Calculated properties

1. α-quartz germanium(IV) oxide, vacancy–C complex (v_O–C_O), in the lowest-energy configuration along its migration path: DFT-PBEsol (remark: a rival form or path lies close; the supercell may bias an open shell's anisotropy; not checked against measurements) lowest principal value of the force dipole tensor at defect charge q = 0 (positive when it dilates the crystal) -4.4 eV, P_2 (q = 0), elastic dipole tensor eigenvalue with P_1 ≤ P_2 ≤ P_3 (positive for expansion) -0.5 eV, maximum eigenvalue of the elastic dipole tensor P_ij for q = 0 (positive = expansive) 2.8 eV
2. reaction Ti(N(CH3)2)3(Cp)* → Ti(N(CH3)2)3* + (Cp)* on N/Ti-terminated TiN(100): RPBE//rev-vdW-DF2 (remark: this method puts whole depositions too far uphill) reaction energy at infinite separation of the adsorbed species -1.41 eV
3. bare WC(0001), ending in W, ordered monolayer of the amine C4H11N (R-NH2 → RNH2*, R = butyl): r²SCAN+rVV10 on rev-vdW-DF2 geometries (remark: this kind of calculation missed its lab check) surface coverage that minimizes the energy per molecule (out of 3.9, 4.55 and 5.47) 3.90 molecules/nm²
4. H2F3⁻-induced splitting of Si(OH)F2-OSi(OH)3 (SiO2 model cluster) at its Si–O bond under aqueous conditions, 3 additional explicit water molecules, 1 M etchant, associative mechanism: PBE0-D3(BJ)/SMD//B3LYP-D4 (remark: this method missed its lab check) relative Gibbs energy of intermediate 3 (adduct, 25 °C, separated reactants = 0) -19.6 kJ mol⁻¹, G(TS4) − G(separated reactants) for H transfer at 25 °C -11.2 kJ mol⁻¹, ΔG_IM4 relative to the sum of the isolated reactants (adduct, T = 25 °C) -11.2 kJ mol⁻¹, ΔG(TS5) relative to the separated reactants, Si-O bond breaking with H transfer, 25 °C -4.6 kJ mol⁻¹, ΔG of the product complex vs. separated reactants (25 °C) -16.4 kJ mol⁻¹
5. nitrogen interstitial close to the SiO2/Si3N4 interface, distance 5.9 Å into a-Si3N4 from interface 1, bonding: 3 Si (charge +1), 3 Si (charge -1), E_F = VBM of a-Si3N4, referenced to N2 molecules: DFT-r2SCAN (remark: one site in one model; the defect moves or rebonds away from this site; not checked against measurements) E_f (q = +1) 1.57 eV
6. gaseous SnCl3(StBu), name: (tert-butanethiolato)trichlorotin: G0W0@ωB97X-D3(BJ)//ωB97X-D3(BJ) (remark: not checked against measurements) BE of occupied level 8 (levels counted from the highest, degeneracies grouped) 13.7 eV, BE of occupied level 9 (levels counted from the highest, degeneracies grouped) 14.5 eV, BE of occupied level 10 (levels counted from the highest, degeneracies grouped) 15.8 eV, BE of occupied level 11 (levels counted from the highest, degeneracies grouped) 16.0 eV, BE of occupied level 12 (levels counted from the highest, degeneracies grouped) 16.9 eV, BE of occupied level 13 (levels counted from the highest, degeneracies grouped) 18.6 eV
7. alpha-cristobalite SiO2 (101) surface carrying 4.9 × 10¹⁴ single silanols/cm², band of the Hf-Cl stretch of Cl bonded to Hf (2 modes per cell) at the reacting site after the step O-HfCl3* + H2O2 → O-HfCl2(OOH)* + HCl (earlier: HfCl4 binds at O-H and loses Cl as HCl), 1.6 nm² per periodic cell: DFT-PBEsol (remark: not checked against measurements; the product may have lower forms; less sure, as it couples to atoms that were held; rough, from few k-points) per-cell infrared absorption intensity summed over x and y in the surface plane 70 km/mol
8. gas-phase dissociative ionization e⁻ + CoCp(CO)(NMe3) → CoCp(NMe3) + CO⁺ + 2 e⁻: r²SCAN-D4//ωB97X-D3(BJ) (remark: not checked against measurements; the double hybrid and the other functionals disagree; a ground state's spin is unsure) 0 K thermochemical threshold energy 15.49 eV
9. HfSiO4 [I41/amd], Sc on Hf's site, charge 0, spin 1/2, about C1 symmetry, nucleus: O with 1 Si at 1.61 Å and 2 Hf at 2.12 to 2.26 Å, 2.63 Å from the atom with the most spin: r²SCAN on HSE06 geometries (remark: a lower, rearranged state exists) ¹⁷O quadrupole coupling constant -2.05 MHz, local spin population from Voronoi analysis 0.054 electrons
10. tungsten diffusing along a symmetric Σ3 (112)[1-10] tilt boundary in FCC iridium: DFT-PBEsol (remark: the same calculation in r2SCAN missed its lab check) E_m of the W–vacancy complex on Ir sites, ∥ [1-10] 1.99 eV, E_m of the W–vacancy complex on Ir sites, ∥ [11-1] 2.15 eV
11. H:Si(100)-2×1 with both atoms of every dimer singly terminated, reaction Si-H* + AlH3(NMe3) → Si-AlH2(NMe3)* + H2 (ligand exchange on a hydrogen-ended surface), A_cell = 1.18 nm²: HSE06-D3(BJ)//r²SCAN+rVV10 (remark: not checked against measurements) E_act (adsorbed reactants → TS) 1.19 eV, TS energy relative to isolated reactants 0.65 eV, E(TS) − E(adsorbed products) 1.29 eV
12. otherwise clean (110)-oriented InP surface, reaction In(CH3)2* → InCH3* + CH3* (decomposition of an adsorbed fragment; the group's CH3 moves to a surface In atom that is bonded to its site, and its In atom bonds to a surface In atom that is bonded to its site) at two bonded surface atoms (In-CH3 and P-In(CH3)2), in-plane supercell area 1.47 nm²: transition-state theory on RPBE//r²SCAN+rVV10 (remark: r2SCAN+rVV10 missed its lab check on barriers; the surface rearranged as it relaxed) log10[k(400 °C)/s⁻¹], starting from the first state of the path 8.7, log10[k(550 °C)/s⁻¹], starting from the first state of the path 9.5, log10[k(700 °C)/s⁻¹], starting from the first state of the path 10.0
13. reaction Ru(acac)2(CO)2* → Ru(CH3C(O)CC(CH3)O)(acac)(CO)2* + H* on Al-terminated RuAl(100) precovered with 22.3 Ru per nm², 1.61 nm² cell, acac: acetylacetonate: harmonic transition-state theory on r²SCAN+rVV10//rev-vdW-DF2 (remark: the same calculation in rev-vdW-DF2 missed its lab check on clean surfaces' barriers; the program warned about an electronic state; the search may have missed a lower arrangement of the layer; may be too fast, as any rise to the separated fragments isn't counted) common logarithm of the reaction probability per molecule striking the surface from the gas at 300 °C 0.0
14. amorphous In-Ga-Zn-O (In:Ga:Zn = 2:3:1), H atom (neighbours In at 1.79 Å (which has 4 O), In at 2.06 Å (5 O); nearest O at 2.47 and 2.64 Å) at interstitial H (charge -1; as H on metal; nearest metals In at 1.8 Å, In at 2.1 Å, Ga at 2.7 Å, Ga at 2.8 Å and In at 3.2 Å): LAK on r²SCAN geometries (remark: such values missed their lab check, which had only other elements; a learned potential made the glass; the structure isn't a minimum in HSE06; usually not the lowest form at this charge; includes a lasting rearrangement of the glass) ²H quadrupole coupling C_Q (eQV_zz/h) 0.058 MHz, electric-field-gradient (EFG) asymmetry η 0.32
15. shorted MIM capacitor with a wurtzite Al0.67Sc0.33N(0001) dielectric and Mo(110) electrodes, 8 cation planes thick, ordered alloy with zigzag chains of the rarer cation, bcc Mo strained to fit the film, single domain, with Si in place of all the outermost cations at its top interface, polarized away from the top interface, planes counted from the interface that the polarization points away from: r²SCAN+rVV10 (remark: not checked against measurements; an interface reacted) g(E_F) for cation layer 1 0.037 per eV per cation, g(E_F) for cation layer 2 0.0031 per eV per cation, g(E_F) for cation layer 3 0.0015 per eV per cation, g(E_F) for cation layer 4 0.00013 per eV per cation, g(E_F) for cation layer 5 0.00026 per eV per cation, g(E_F) for cation layer 6 0.0012 per eV per cation
16. alpha-aluminum(III) oxide [No. 167], Zr–Y complex (Zr_Al–Y_Al), charge 0, spin 1/2, about C3 symmetry, nucleus: O with 4 Al at 1.86 to 1.99 Å, 3.39 Å from the atom with the most spin, mean of 3 alike: DFT-HSE06 isotropic hyperfine parameter a for ¹⁷O -2.48 MHz, electron–nuclear dipolar coupling constant T for ¹⁷O (A∥ = A_iso + 2T) -0.53 MHz, ¹⁷O quadrupole coupling constant 2.22 MHz, EFG asymmetry (V_xx − V_yy)/V_zz 0.43, local spin population from Voronoi analysis 0.008 electrons, p-orbital spin population in the atom's PAW sphere 0.001 electrons
17. HfZrO4 (hafnium zirconate) [No. 7], N atom occupying an O lattice site (N_O), at an O site coordinated by 2 Hf and 2 Zr (mean distance 2.19 Å), magnetic moment 0 μB in charge state +5 and 1 μB in charge state +4, metastable configuration in charge state +5: DD-r²SCAN + one-dimensional multiphonon theory with HSE06 coupling (remark: it has rearranged away from the named sites; a lower electronic state was found; one charge is never the lowest (negative U); an unsure charge correction; a lower structure may be missing; the host also self-traps holes; the repulsion is overstated; such values missed their lab check badly, and real capture can be far faster) direct multiphonon-emission cross section for valence-band hole capture at 300 K, q = +4 2.7e-22 cm²
18. Cl-terminated Si0.5Ge0.5(100)-(2×1) (one Cl per dimer atom), one impact of a neutral 25 eV Xe atom, normal-incidence trajectory, lateral offset 0.53 Å from Cl (2.0 Å above top) and 1.22 Å from Ge (at top), T = 0 K, evaluated when the force on the projectile is greatest: r²SCAN+rVV10 on r²SCAN geometries (remark: not checked against measurements; one trajectory, not a mean) relative potential energy (reference: substrate at rest, projectile far from the surface) 8.86 eV
19. Si3H8 adsorbed on Si-terminated MnP-type RhSi(011) (axes b < a < c) precovered with 4.4 CH2CHCH2 per nm², 1.58 nm² cell: RPBE//rev-vdW-DF2 (remark: the same calculation in rev-vdW-DF2 missed its lab check on clean surfaces; an adsorbed state may be short-lived; it may split as it lands; it binds differently on the clean surface) weakening of adsorption relative to the clean surface (positive if weaker) 0.32 eV
20. bare (110)-oriented NiAl surface, ordered monolayer of the carboxylic acid C7HF5O2 (R-COOH → RCOO* + ½ H2, R = pentafluorophenyl), packing density 3.46 molecules/nm², 2 per supercell: rev-vdW-DF2 (remark: this kind of calculation missed its lab check) monolayer thickness (top atom of the uncoated surface to top atom of the molecules, excluding H) 8.2 angstrom
21. cubic OsAl [No. 221], Zn atom occupying an Os lattice site (Zn_Os): DFT-r2SCAN (remark: not checked against measurements) solution energy of Zn relative to bulk Zn and bulk Os 0.31 eV
22. cubic Al3Sc (scandium trialuminide) [No. 221], self-supporting film (orientation (111), thickness 3.07 nm), 13-atomic-layer slab, ordered F adsorption on the top side at a coverage of 3.5 × 10¹⁴ atoms/cm², conduction along [1-21] at 300 K: DFT-r2SCAN (remark: not checked against measurements) ballistic conductance per unit width at E − E_F = -0.2 eV 14.3 G₀/nm, ballistic conductance per unit width at E − E_F = -0.1 eV 13.5 G₀/nm, ballistic conductance per unit width at E − E_F = +0.1 eV 14.2 G₀/nm, ballistic conductance per unit width at E − E_F = +0.2 eV 13.5 G₀/nm
23. amorphous In-Ga-Zn-O (In:Ga:Zn = 1:1:4), Zn atom (bonded to 4 O; 2.35 Å from the defect) at an O vacancy holding one H (charge -1; as H on metal; the missing O was bonded to 1 In and 2 Zn; nearest metals Zn at 1.6 Å, Zn at 1.8 Å, In at 1.8 Å, Zn at 2.8 Å and In at 2.9 Å): DFT-r2SCAN (remark: not checked against measurements; a learned potential made the glass; metals trap two of the electrons, and in HSE06 such forms are almost never as stable as charge +1; without the cell's charged background, about 0.2 eV higher per unit of positive charge; with the core hole its sign may differ) initial-state Zn 1s core-level shift (CLS) from the mean Zn binding energy in the defect-free film -0.30 eV, change in the atom's initial-state Zn 1s binding energy on introducing the defect -0.33 eV
24. vacuum-separated Hf0.5Zr0.5O2 (-111) slab containing 6 cation layers and constructed from the monoclinic structure (space group P21/c), Hf and Zr in alternate planes, 2×1 cell, bare, doped with 1 Si for Hf per 88 Å² cell, dopants in the middle layers: one-shot HSE06 on r²SCAN+rVV10 orbitals and geometries (remark: not checked against measurements) silicon doping energy ΔE for film + SiO2 (α-cristobalite) → doped film + HfO2 (monoclinic) 2.301 eV per Si